Computed values

Ta2Al (I4/mcm, #140), (101) surface plane, t_film = 17.8 Å by LDA => near-Fermi-level density of states (DOS, window half-width ≈ 0.2 eV) 0.715 states/eV per atom